Simulation summary

According to r²SCAN, As substituting for Si in TiPdSi (space group Pnma) (1 in 16) has a substitution energy E_sub of 0.08 eV.